Calculated properties

Task: estimate the r2SCAN result for ordered Cd₀.₂Zn₀.₈S (R3m) (remark: doubtful: it includes the strain energy of another functional's geometry).
Answer: formation energy -0.92 eV/atom

Q: What does PET-OMat-S (machine-learned potential) give for CoPtGeSi (P2₁)?
A: The formation energy is -0.32 eV/atom.

Task: estimate the PBEsol result for ordered Mg₀.₇₅Zn₀.₂₅S₀.₅Se₀.₅ (P3m1).
Answer: formation energy -1.14 eV/atom

Task: estimate the PBEsol result for NbTaRuCo5 (Pmm2).
Answer: formation energy -0.22 eV/atom

Task: estimate the PBE+D3(BJ) result for Hf2SSeTe2 (P3m1) (P3m1 order with 30% unlike pairs).
Answer: formation energy -1.15 eV/atom

Q: What does PET-OMat-S (machine-learned potential) give for NaLuS2 (R-3m)?
A: The formation energy is -1.86 eV/atom.

Q: What does LAK give for Cd4CI4 (I4/mmm) (remark: doubtful: it includes the strain energy of another functional's geometry)?
A: The formation energy is 0.04 eV/atom.

Q: What does PBEsol give for CaPbTi2O6 (Pmm2)?
A: The formation energy is -2.82 eV/atom.